Calculated properties

HgK2Te4Ti in No. 121, -3% biaxial strain in the (001) plane; MACE-MPA-0+D3(BJ) (machine-learned potential); strain-induced change in total energy: 6.323 meV atom⁻¹; average of the two in-plane principal stresses (tension taken as positive): -1.056 GPa
Ge2MnNi2 in No. 63, +3.6% shear strain between [010] and [100]; PET-OMat-S (machine-learned potential); strain-induced change in total energy: 2.546 meV atom⁻¹; shear stress: 1.591 GPa
ordered Ta0.5Nb0.5WMo in No. 38, -0.8% biaxial strain in the (100) plane; MACE-MPA-0 (machine-learned potential); strain-induced change in total energy: 3.815 meV atom⁻¹; average of the two in-plane principal stresses (tension taken as positive): -4.651 GPa
ordered Cd0.75Zn0.25S in No. 156, +2.4% biaxial strain in the (0001) plane; Stillinger-Weber (force field); strain-induced change in total energy: 12.01 meV atom⁻¹; average of the two in-plane principal stresses (tension taken as positive): 3.320 GPa
As2BaHg2 in No. 139, -2.4% uniaxial strain along [110]; PET-OMAD-S (machine-learned potential); strain-induced change in total energy: 1.945 meV atom⁻¹; uniaxial stress σ (positive in tension): -1.047 GPa
O6SnSr2Zr in No. 87, +1.5% biaxial strain in the (001) plane; r2SCAN; strain-induced change in total energy: 5.154 meV atom⁻¹; average of the two in-plane principal stresses (tension taken as positive): 4.225 GPa
ordered Sn0.5Ge1.5SiN4 in No. 6, -1.5% uniaxial strain along [100], other dimensions held; MACE-MPA-0 (machine-learned potential); strain-induced change in total energy: 1.983 meV atom⁻¹; uniaxial stress σ (positive in tension): -3.396 GPa
A15 V3Sn in Pm-3n, +0.5% biaxial strain in the (001) plane; PET-OMat-S (machine-learned potential); strain-induced change in total energy: 0.288 meV atom⁻¹; average of the two in-plane principal stresses (tension taken as positive): 0.613 GPa
AgAl5Se8 in No. 216, -4.5% biaxial strain in the (001) plane; PBE; strain-induced change in total energy: 1.049 meV atom⁻¹; average of the two in-plane principal stresses (tension taken as positive): -0.302 GPa
ordered Mg0.25Cd0.25Zn0.5O in No. 156, +2.25% biaxial strain in the (0001) plane; r2SCAN; strain-induced change in total energy: 6.770 meV atom⁻¹; average of the two in-plane principal stresses (tension taken as positive): 3.665 GPa
CrRe2 in No. 164, -1.2% biaxial strain in the (10-10) plane; PET-MAD-S 1.6 (machine-learned potential); strain-induced change in total energy: 6.298 meV atom⁻¹; average of the two in-plane principal stresses (tension taken as positive): -6.224 GPa
zinc-blende CSi, -1.2% uniaxial strain along [001]; LDA; strain-induced change in total energy: 1.540 meV atom⁻¹; uniaxial stress σ (positive in tension): -3.861 GPa
Cl2V in No. 12, +2.25% biaxial strain in the (001) plane; PET-OMat-S+D3(BJ) (machine-learned potential) (remark: doubtful: it relaxed to a cell whose proportions differ from the given one's by over 8%); strain-induced change in total energy: 5.637 meV atom⁻¹; average of the two in-plane principal stresses (tension taken as positive): 1.944 GPa
MoSe2, two-dimensional (2D) nanosheet, -1.2% uniaxial strain in its plane, at right angles to a shortest lattice vector; Stillinger-Weber (force field); strain-induced change in total energy: 1.485 meV atom⁻¹; uniaxial membrane stress (negative in compression): -1.255 N/m
fluorite O2Th, +1.8% shear strain between [001] and [110]; PET-MAD-S 1.6 (machine-learned potential); strain-induced change in total energy: 0.861 meV atom⁻¹; shear stress: 1.067 GPa
CsK3Hg4Sb4 in P2/m, +4.5% uniaxial strain along [100], other dimensions held; PBE (remark: doubtful); strain-induced change in total energy: 11.67 meV atom⁻¹
orthorhombic ZnGeN2 in Pna21, +2.4% biaxial strain in the (001) plane; CHGNet 0.3.0+D3(BJ) (machine-learned potential); strain-induced change in total energy: 10.30 meV atom⁻¹; average of the two in-plane principal stresses (tension taken as positive): 5.947 GPa
ordered In1.5Ga0.5O3 in No. 146, +3% biaxial strain in the (0001) plane; PET-OMat-S+D3(BJ) (machine-learned potential); strain-induced change in total energy: 21.75 meV atom⁻¹; average of the two in-plane principal stresses (tension taken as positive): 9.222 GPa
AlCl3 in C2/m, -0.75% biaxial strain in the (001) plane; PBE+D3(BJ); strain-induced change in total energy: 0.768 meV atom⁻¹; average of the two in-plane principal stresses (tension taken as positive): -0.731 GPa
MoSi4Zr in No. 3, +0.8% uniaxial strain along [001]; SevenNet-l3i5 (machine-learned potential); strain-induced change in total energy: 0.419 meV atom⁻¹; uniaxial stress σ (positive in tension): 1.100 GPa
AlGa3In2N6 in No. 156, +1.6% biaxial strain in the (11-20) plane; PET-MAD-S 1.6 (machine-learned potential); strain-induced change in total energy: 6.704 meV atom⁻¹; average of the two in-plane principal stresses (tension taken as positive): 5.306 GPa
CoNi3Si8 in No. 65, -1.5% uniaxial strain along [001]; MACE-MPA-0 (machine-learned potential); strain-induced change in total energy: 1.587 meV atom⁻¹; uniaxial stress σ (positive in tension): -2.519 GPa
ordered ZnSn0.5Si0.5O3 in No. 146, +1.12% shear strain between [0001] and [1-100]; optB88-vdW; strain-induced change in total energy: 0.335 meV atom⁻¹; shear stress: 0.952 GPa
Ni3Pt in No. 65, +1.5% shear strain between [010] and [100]; MACE-MPA-0 (machine-learned potential); strain-induced change in total energy: 1.101 meV atom⁻¹; shear stress: 1.909 GPa
As4B2Ga3Sb in No. 160, +2% biaxial strain in the (0001) plane; PET-OMAD-S (machine-learned potential); strain-induced change in total energy: 6.650 meV atom⁻¹; average of the two in-plane principal stresses (tension taken as positive): 2.677 GPa
CaMgNH in I41md, +1.5% biaxial strain in the (100) plane; PBE; strain-induced change in total energy: 2.626 meV atom⁻¹; average of the two in-plane principal stresses (tension taken as positive): 2.004 GPa
zinc-blende InP in No. 216, -2.25% uniaxial strain along [110], other dimensions held; GFN1-xTB (tight binding); strain-induced change in total energy: 4.609 meV atom⁻¹; uniaxial stress σ (positive in tension): -2.508 GPa
AuCu9Ga2 in P3m1, +1.6% biaxial strain in the (0001) plane; PBE; strain-induced change in total energy: 3.366 meV atom⁻¹; average of the two in-plane principal stresses (tension taken as positive): 2.533 GPa
ordered Sn0.5Ge0.5O2 in No. 65, -2% biaxial strain in the (001) plane; PBEsol+D3(BJ); strain-induced change in total energy: 8.836 meV atom⁻¹; average of the two in-plane principal stresses (tension taken as positive): -6.687 GPa
zinc-blende AsIn, +1.5% uniaxial strain along [111], other dimensions held; PET-OMat-S+D3(BJ) (machine-learned potential); strain-induced change in total energy: 1.958 meV atom⁻¹; uniaxial stress σ (positive in tension): 1.455 GPa
FeLiNbO4 in No. 74, +1.5% shear strain between [100] and [010]; PET-OMat-S (machine-learned potential); strain-induced change in total energy: -0.025 meV atom⁻¹; shear stress: 0.149 GPa
LaRbS2 in No. 166, +2% biaxial strain in the (0001) plane, other dimensions held; PBE; strain-induced change in total energy: 7.049 meV atom⁻¹; average of the two in-plane principal stresses (tension taken as positive): 1.819 GPa